Crystal; Space group; Case; Theory; First bright exciton energy with spin-orbit correction [eV]
KIn4(PF6)4Br; I4; gap: G0W0; derived from HSE06, and from the Bethe-Salpeter equation (on r2SCAN's bands, from G0W0's gap), with any spin-orbit correction; 5.43
rhombohedral HgBe3F6; R3m; gap: G0W0; derived from HSE06, and from the Bethe-Salpeter equation (on r2SCAN's bands, from G0W0's gap), with any spin-orbit correction; 4.79
tetragonal Y2Ge2O7; P43212; -; derived from HSE06, and from the Bethe-Salpeter equation (on r2SCAN's bands, from G0W0's gap), with any spin-orbit correction; 6.18
Cs2NdIO6; Fm-3m; gap: G0W0; derived from HSE06, and from the Bethe-Salpeter equation (on r2SCAN's bands, from G0W0's gap), with any spin-orbit correction; 4.35